the coincidence interface of Rh(111) with TiN(001), matched at 16:11 surface cells, rotated by 4.3°, TiN strained by 2.4% and -0.8% by RPBE (remark: the same calculation in r2SCAN missed its lab check; an idealized interface) -> work of adhesion 1.41 J/m²
pristine C54 TiSi2(001), C atom (in CH3; bonded to 3 H, and to Si and Ti of the surface) of reacted GaMe3 (split into C2H6Ga (on Si and Ti) and CH3 (on Si and Ti)), 0.64 nm⁻² coverage by r2SCAN on r2SCAN+rVV10 geometries (remark: the thin slab distorts; the surface is metastable, as it has a lower form; other products may be lower) -> Bader charge of C (ground state) -0.68 e, Bader charge of C (with the core hole, counting its charge) -1.35 e, adsorbate's gain of Bader electrons with the core hole (which overstates the charge transfer) 0.47
gas-phase reaction InEt3 → InHEt2 + C2H4 by ωB97M-V//PBE0-D3(BJ) (remark: not checked against measurements) -> reaction enthalpy at 298 K 96.5 kJ/mol, Gibbs energy of reaction at 298 K and 1 bar 51 kJ/mol, Gibbs energy of reaction at 500 K and 1 bar 18 kJ/mol, Gibbs energy of reaction at 700 K and 1 bar -15 kJ/mol
anatase TiO2 with 1 Ba for Ti and 2 F for O in 16 formula units, lowest arrangement found, stress-free, space group P-4m2, the ideal anatase cell's axes a ≤ b by r2SCAN+rVV10 (remark: this method missed its lab check) -> soft-mode frequency along a 242 cm-1, soft-mode frequency along b 242 cm-1, soft-mode frequency along c 290 cm-1, soft-mode share of the ionic permittivity along a 0.21, soft-mode share of the ionic permittivity along b 0.21, soft-mode share of the ionic permittivity along c 0.10
Al3Sc [Pm-3m, cubic], V_Al-V_Sc divacancy by DFT-r2SCAN (remark: this method missed its lab check on diffusion in compounds; a lower path may exist) -> migration barrier 1.90 eV, activation energy of diffusion, formation plus migration (stoichiometric crystal at 300 °C) 4.44 eV
aqueous-phase reaction between H2O and GeF3(OSiH3) forming SiH3(OH) and GeF3(OH), undissociated species, c = 1 mol/L, pure H2O as implicit solvent only by PBE0-D3(BJ)/SMD//B3LYP-D4 (remark: checked against only a few measurements) -> Gibbs energy of reaction at 25 °C -8.0 kJ/mol
monoclinic As2Se3 [P21/c], Al on As's site, on the 4e site with 3 Se neighbours at a mean 2.42 Å by r2SCAN+rVV10 with HSE06 band edges (remark: a lower state may be missing) -> zero phonon line (hole capture at charge -2) 1.52 eV, relaxation energy (hole capture at charge -2) 0.92 eV, mean phonon energy (hole capture at charge -2) 7 meV, lower bound on the Huang Rhys factor (hole capture at charge -2) 132.8, classical barrier to nonradiative capture (hole capture at charge -2) 0.10 eV, emission width at 300 K (hole capture at charge -2) 0.51 eV
interstitial oxygen in an amorphous Al2O3 stack between TiN(001) electrodes, in the electrode, 2.5 Å from interface 1, 8.6×10¹³ cm⁻² by DFT-r2SCAN (remark: one site in one model; the defect moves or rebonds away from this site; includes a wider rearrangement of the stack; not checked against measurements) -> formation energy at the electrode's Fermi level (against O2 molecules) 0.70 eV
beta-Si3N4, Ti interstitial defect, charge +2, spin 1, about S6 symmetry, nucleus: Ti with 6 N at 2.39 Å, part of the defect and with the most spin by PBEsol on HSE06 geometries (remark: transition-metal guests' couplings missed their lab check; much of the isotropic part may be the PAW potential's error; the orbital term is left out, and may be large) -> isotropic ⁴⁷Ti hyperfine coupling a 30.1 MHz
β-Ga2O3, defect pair of a F atom occupying an O lattice site and a Ga vacancy defect, charge -1, spin 1/2, on the Ga site with 4 O at a mean 1.84 Å and the O site with 3 Ga at a mean 1.91 Å, about Cs symmetry, nucleus: Ga with 6 O at 1.96 to 2.04 Å, part of the defect, 3.71 Å from the atom with the most spin by PBEsol on HSE06 geometries (remark: the isotropic part lacks core polarization) -> isotropic ⁶⁹Ga hyperfine coupling a -13.2 MHz, axial ⁶⁹Ga hyperfine coupling b (A∥ = a + 2b) 0.33 MHz
the gas-phase dissociative electron attachment e⁻ + BHBr2 → BBr2 + H⁻ by CCSD(T)//ωB97X-D3(BJ) (remark: not checked against measurements) -> thermochemical threshold energy at 0 K 3.67 eV
gaseous SiF2ClBr, name: bromochlorodifluorosilane by r2SCAN-D4//ωB97X-D3(BJ) -> adiabatic ionization energy 11.09 eV
Ni_2 on single-layer WS2, energetically preferred 3D or upright adsorption geometry by r2SCAN+rVV10 -> shortest Ni-Ni distance within the cluster 2.18 Å, shortest distance to a surface S atom 2.17 Å, net Bader charge on the cluster 0.28 e, net Hirshfeld spin moment on the cluster 2.0 μB, adhesion energy against the free cluster frozen in this shape (positive if bound) 2.61 eV
In-Ga-O in the amorphous phase (In:Ga at. ratio 1:5), Ga atom (neighbours O at 1.93, 1.97, 1.98 and 2.00 Å; H at 1.62 Å; nearest metal Ga at 2.99 Å; 1.62 Å from the defect) at an O vacancy holding one H (charge -1; as H on metal; the missing O was bonded to 3 Ga; nearest metals Ga at 1.6 Å, In at 1.8 Å, Ga at 2.1 Å, Ga at 3.1 Å and Ga at 3.4 Å) by DFT-r2SCAN (remark: not checked against measurements; a learned potential made the glass; metals trap two of the electrons, and in HSE06 such forms are almost never as stable as charge +1; without the cell's charged background, about 0.2 eV higher per unit of positive charge; with the core hole its sign may differ) -> initial-state Ga 1s binding-energy shift (relative to its element's mean in the defect-free film) 0.37 eV, initial-state Ga 1s binding-energy shift (relative to the same atom without the defect) 0.03 eV
AlN [P6_3mc, hexagonal], wurtzite phase, under uniaxial tensile stress in the [2-1-10] direction by DFT-r2SCAN -> volume change (at 1% tensile strain) 0.5 %, volume change (at 2.5% tensile strain) 1.2 %, volume change (at 5% tensile strain) 2.3 %, volume change (at 7.5% tensile strain) 3.2 %, volume change (at 10% tensile strain) 3.9 %, volume change (at 12.5% tensile strain) 4.3 %
AlAs [F-43m, cubic], 1/6[11-2](111) slip, glide-set slip by DFT-r2SCAN -> slip vector length 2.318 Å
clean (100) surface of TiN, reaction [C6H18NSi2]* + MoO2Cl2 → Cl* + [C6H18NSi2]MoO2Cl* at a full inhibitor layer of hexamethyldisilazane (bound by SiMe3(NHSiMe3) → Si2C6H18N* + ½ H2; 1.7 per nm²), cell footprint 1.78 nm² by rev-vdW-DF2//r2SCAN+rVV10 (remark: not checked against measurements; in the adsorbed product the ligand only bridges to the surface; its electronic state is in doubt) -> reaction energy (from the separated reactants to the adsorbed products) -2.34 eV
an O vacancy holding one H in amorphous InGaZnO4, mean over 4 sites with 3 In + 1 Ga around the site by DFT-HSE06 (remark: a learned potential made the glass; not checked against measurements; leaves out levels buried in the valence band; some of its traps are shallow in r2SCAN, and may ionise in a larger cell) -> filled Kohn-Sham defect level relative to the conduction band minimum (charge -1) -0.99 eV
a-Ta2O5 with an OH site density of 4.7 sites/nm², reaction O-H* + MoOF4 → O-MoF4(OH)*, lateral cell area 1.27 nm², under 10 Pa of gas by transition-state theory on ωB97M-V//r2SCAN+rVV10 (remark: r2SCAN+rVV10 missed its lab check on sticking probabilities; a lower path may exist; a proton moves first, over the path's highest saddle; includes a surface proton's move; one patch of a glass that a learned potential made; other bonds change too; the product can fall back, so it assumes a further step that takes 1 s; the slab has a lower form) -> log10 of the net rate per site in s⁻¹, ignoring competing reactions (150 °C) -4.6, log10 of the net rate per site in s⁻¹, ignoring competing reactions (250 °C) -3.7, log10 of the net rate per site in s⁻¹, ignoring competing reactions (350 °C) -4.0, log10 of the net rate per site in s⁻¹, ignoring competing reactions (450 °C) -5.3
excess oxygen atom in a-Ta75Si25, in one cell, at the most stable site, with nearby atoms Ta 2.13, Ta 2.17, Ta 2.19, Ta 2.21, Ta 2.22, Ta 2.47 Å away, without zero-point energy by PBEsol on rescaled r2SCAN geometries (remark: not checked against measurements; a learned potential made the glass) -> solution energy at the most stable site (per atom, from triplet O2 gas) -4.08 eV
clean TiN(100) vs. amorphous Si3N4 (4.3 NH2/nm², 4.3 NH/nm²), initial uptake of bis(cyclopentadienyl)ruthenium after the inhibitor aniline (100 Pa; a full layer wherever it stays), precursor partial pressure 10 Pa by transition-state theory on rev-vdW-DF2//r2SCAN+rVV10 (no better than guessing on published processes) (remark: this method missed its lab check on sticking probabilities; first steps on ideal surfaces, not a film's selectivity; one patch of a glass that a learned potential made; the slab has a lower form; this approach missed its lab check on selectivity; uptake on TiN(100) may be too low) -> log10 of the uptake rate on TiN(100) over that on Si3N4 (150 °C) -18.8, log10 of the uptake rate on TiN(100) over that on Si3N4 (250 °C) -15.1, log10 of the uptake rate on TiN(100) over that on Si3N4 (350 °C) -12.5
pristine Ru(0001), F atom (bonded to 3 Ru of the surface; one of 2 alike) of the adsorbed product of the step WF5* → WF4* + F* (earlier: WF6 dissociates at its bond to F), 0.99 nm⁻² coverage by r2SCAN ΔSCF on r2SCAN+rVV10 geometries (remark: not checked against measurements; the product may have lower forms) -> core-level F 1s binding-energy shift (relative to F bonded to W in gaseous WF6, after adding the adsorbate-free surface's work function) -5.23 eV, initial-state part of the F 1s shift (relative to F bonded to W in gaseous WF6, after adding the adsorbate-free surface's work function) -1.66 eV, final-state (screening) part of the F 1s shift (relative to F bonded to W in gaseous WF6, after adding the adsorbate-free surface's work function) -3.57 eV
clean InP(110), reaction GaCH3(g) → GaCH3* (adsorption of a growth species), 1.47 nm² cell by ωB97M-V//r2SCAN+rVV10 (remark: not checked against measurements) -> adsorption energy (negative if bound) -1.53 eV
polar orthorhombic (Pca2_1) HfO2, W on 12.5% of cation sites, compensating cation vacancies on 6.25% of cation sites, zero stress, single Hf26W4O64 SQS, single domain, axis 1 ∥ long axis, axis 3 ∥ P (fluorite reference) by DFT-PBEsol (remark: not checked against measurements) -> piezoelectric constant e33 -1.68 C/m², piezoelectric constant e31 -2.85 C/m², piezoelectric constant e32 -2.08 C/m², piezoelectric constant e15 -0.59 C/m², piezoelectric constant e24 0.51 C/m²
the reaction Al(CH3)3Cl* + TaCl4* → Al(CH3)2Cl* + Ta(CH3)Cl4* on Al-terminated Al3Ta(110) by r2SCAN+rVV10//rev-vdW-DF2 (remark: this method puts whole depositions too far uphill; the program warned about an electronic state) -> reaction energy (each species adsorbed separately) -0.04 eV
thermal atomic layer deposition of Rh on Rh(211) using [RhCl(CO)2]2 and HCOOH, doses: 10 Pa for 2 s then 100 Pa for 10 s, with 5 s purges by a mean-field microkinetic model on rev-vdW-DF2 (worse than guessing on published processes) (remark: this model missed its lab check; every site acts as a step edge in the model; the model has no sink for the precursor's carbon, so any that stays limits growth; by-products leave only because the model's crowding weakens their binding; unlimited, CVD-like growth from an endless supply of gas) -> net Rh growth per cycle (300 °C) 270 atoms/nm², net Rh growth per cycle (400 °C) 8800 atoms/nm²
bare Cu(111) surface, reaction C6H13S* + H2 → HexSH + H* at a full inhibitor layer of hexanethiol (bound by HexSH → C6H13S* + ½ H2; 6.1 per nm²), cell footprint 1.48 nm² by RPBE//r2SCAN+rVV10 (remark: r2SCAN+rVV10 missed its lab check on layers' densities and losses) -> reaction energy (from the separated reactants to the adsorbed products) 0.86 eV, reaction energy (from the separated reactants to the separated products) -1.00 eV, desorption energy of the gaseous product -1.86 eV
Σ53 (6-41)[11-2] symmetric tilt grain boundary in bcc Ta by DFT-r2SCAN (remark: not checked against measurements; may depend on the cell's size) -> work of separation to the crystal's plain, relaxed faces 4.11 J/m²
F occupying the oxygen site in amorphous 2:1:1 In-Ga-Zn oxide, site: O, original coordination: 2 Zn (1.91, 1.95 Å) + 2 In (2.13, 2.14 Å), Fermi level: CBM, reference states: ½F2 and ½O2 by HSE06 (relaxed in HSE06) (remark: a learned potential made the glass; not checked against measurements; one site in one model; may include the glass's own relaxation) -> formation energy (charge +1) -0.40 eV
SnO2 (space group P42/mnm) with 3.12% of the Sn atoms replaced by Ge (8.6×10²⁰ cm⁻³), periodic arrangement of neutral dopant atoms, cell size and shape as in the undoped r2SCAN bulk by DFT-r2SCAN (remark: not checked against measurements) -> mean linear lattice strain if the cell were freed -0.248 %, lattice strain along c if the cell were freed -0.305 %, lattice strain perpendicular to c if the cell were freed -0.219 %, linear lattice strain per dopant density -2.87 Å³, calculated change in the band gap from the dopants' lattice strain alone 0.089 eV
AlH3(N(CH3)3) adsorbed on Al-terminated RuAl(100) precovered with 22.3 Ru per nm², 1.07 nm² cell by RPBE//rev-vdW-DF2 (remark: the same calculation in rev-vdW-DF2 missed its lab check on clean surfaces; a bond is so stretched that an adsorbate may be little more than its pieces; the program warned about an electronic state; a pose with a barely broken bond is lower; an adsorbed state may be short-lived; it may split as it lands; the layer is metastable) -> adsorption energy (negative if bound) -4.48 eV, change in adsorption energy from the clean surface (positive if weaker) -3.20 eV
C11b WSi2 (109)[010] symmetric tilt grain boundary by RPBE (remark: not checked against measurements) -> grain boundary energy 1.859 J/m²